Q: What does a calculation of effective masses (r2SCAN on HSE06's structure, without spin-orbit coupling) give for GaLiO3Zn (space group Cmc2_1)?
A: The energy of the lowest opposite-spin conduction state above the conduction band minimum is 0.00 eV, the splitting between the lowest and next conduction bands at the conduction band minimum is 2.52 eV, the minimum splitting between the top two valence bands near the VBM is 0.29 eV, the hole effective mass in the lightest direction is 0.55 m0, the absolute VBM offset between spin channels is 0.00 eV and the splitting between the top two valence bands at the VBM is 0.37 eV.

Task: estimate the a calculation of effective masses (r2SCAN on HSE06's structure, without spin-orbit coupling) result for Lu2Sn2O7 (lutetium stannate) (space group Imma).
Answer: energy of the lowest opposite-spin conduction state above the conduction band minimum 0.00 eV, splitting between the lowest and next conduction bands at the conduction band minimum 2.35 eV, minimum splitting between the top two valence bands near the VBM 0.00 eV, hole effective mass in the lightest direction 0.66 m0, largest principal effective mass of holes 4.07 m0 and absolute VBM offset between spin channels 0.00 eV

Task: estimate the a calculation of effective masses (r2SCAN on HSE06's structure, without spin-orbit coupling) result for Ga3BN4 (space group Cm).
Answer: energy of the lowest opposite-spin conduction state above the conduction band minimum 0.00 eV, splitting between the lowest and next conduction bands at the conduction band minimum 1.49 eV, minimum splitting between the top two valence bands near the VBM 0.13 eV, hole effective mass in the lightest direction 0.35 m0, largest principal effective mass of holes 2.33 m0 and absolute VBM offset between spin channels 0.00 eV

Task: estimate the a calculation of effective masses (r2SCAN on HSE06's structure, without spin-orbit coupling) result for BeBr2Se2Zn2 (space group P-4m2).
Answer: energy of the lowest opposite-spin conduction state above the conduction band minimum 0.00 eV, splitting between the lowest and next conduction bands at the conduction band minimum 0.26 eV, minimum splitting between the top two valence bands near the VBM 0.00 eV, hole effective mass in the lightest direction 1.07 m0, absolute VBM offset between spin channels 0.00 eV and splitting between the top two valence bands at the VBM 0.00 eV

Task: estimate the a calculation of effective masses (r2SCAN on HSE06's structure, without spin-orbit coupling) result for SnP2O7 (space group P63/m).
Answer: energy of the lowest opposite-spin conduction state above the conduction band minimum 0.00 eV, splitting between the lowest and next conduction bands at the conduction band minimum 0.81 eV, minimum splitting between the top two valence bands near the VBM 0.00 eV, hole effective mass in the lightest direction 6.79 m0, largest principal effective mass of holes 40.93 m0 and absolute VBM offset between spin channels 0.00 eV

Q: What does a calculation of effective masses (r2SCAN on HSE06's structure, without spin-orbit coupling) give for Hf3O8Pb (space group P2)?
A: The energy of the lowest opposite-spin conduction state above the conduction band minimum is 0.00 eV, the splitting between the lowest and next conduction bands at the conduction band minimum is 2.87 eV, the minimum splitting between the top two valence bands near the VBM is 0.01 eV, the hole effective mass in the lightest direction is 3.12 m0, the largest principal effective mass of holes is 6.48 m0 and the absolute VBM offset between spin channels is 0.00 eV.

Q: What does a calculation of effective masses (r2SCAN on HSE06's structure, without spin-orbit coupling) give for Ga2(SeO4)3 (gallium(III) selenate) (space group R-3)?
A: The energy of the lowest opposite-spin conduction state above the conduction band minimum is 0.00 eV, the splitting between the lowest and next conduction bands at the conduction band minimum is 1.97 eV, the minimum splitting between the top two valence bands near the VBM is 0.00 eV, the hole effective mass in the lightest direction is 8.29 m0, the largest principal effective mass of holes is 17.02 m0 and the absolute VBM offset between spin channels is 0.00 eV.

Task: estimate the a calculation of effective masses (r2SCAN on HSE06's structure, without spin-orbit coupling) result for GaGeLi2NO3 (space group P2_1).
Answer: energy of the lowest opposite-spin conduction state above the conduction band minimum 0.00 eV, splitting between the lowest and next conduction bands at the conduction band minimum 2.91 eV, minimum splitting between the top two valence bands near the VBM 0.18 eV, hole effective mass in the lightest direction 3.47 m0, absolute VBM offset between spin channels 0.00 eV and splitting between the top two valence bands at the VBM 0.32 eV